We ran r2SCAN on Ag at the Σ9 (114)[1-10] symmetric tilt grain boundary in fcc Rh (substituting for Rh, 0.82 solute atoms per nm²) and found that its minimum Ag-Rh distance is 2.74 Å, its QTAIM (Bader) atomic charge of the Ag solute is 0.10 e and its normal expansion relative to the clean grain boundary is 0.02 Å.